| Crystal | Symmetry | Case | Theory | Result |
|---|---|---|---|---|
| monoclinic Ba2TaN3 | C2/c, monoclinic | Ta 4f core level, reference: tantalum, in space group 229 | r2SCAN | binding energy with respect to the top of the valence band 22.08 eV; core-level shift 0.48 eV; core-level shift in the initial-state approximation -0.92 eV; BE shift due to core-hole screening 1.39 eV |
| orthorhombic CaYCuS3 | Cmcm, orthorhombic | conduction electrons | HSE06 with spin–orbit coupling | highest power factor normalised by the relaxation time at 300 K 4.3 ×10¹⁰ W/(m K² s); highest power factor normalised by the relaxation time at 600 K 12 ×10¹⁰ W/(m K² s); highest power factor normalised by the relaxation time at 900 K 21 ×10¹⁰ W/(m K² s) |